Computed values

monoclinic AgAu3O6 [#7]
functional: r2SCAN+rVV10
volume: 13 Å^3/atom

trigonal Li2Ni3Si4 [#164]
functional: DFT-r2SCAN
spectral bandwidth of optical hyperbolicity: 0.00 eV
metric chroma (C*): 17
CIELAB lightness: 79
a*: 4
b*: 16
smallest eigenvalue of the plasma frequency tensor: 4.00 eV

monoclinic YOBr3 [#4]
functional: r2SCAN+rVV10
calculated Kane energy parameter of the lowest vertical band-to-band transition: 0.01 eV

cubic calcium dioxide [#205]
functional: r2SCAN+rVV10
density ρ: 3.05 g/cm3
decomposition energy (negative if stable): 69 meV per atom
E_coh per atom: 4.79 eV/atom
expt.: CaO2 (I4/mmm): density = 3.23 g/cm³